Simulation summary

Task: estimate the r²SCAN result for PbCdF4 [P4/mmm].
Answer: theoretical density 7.30 g/cm^3, energy relative to competing phases 21 meV atom⁻¹ and cohesive energy 3.74 eV atom⁻¹

Q: What does r²SCAN give for FeCo7 [Fm-3m]?
A: The V/N is 11.0 Å3/atom.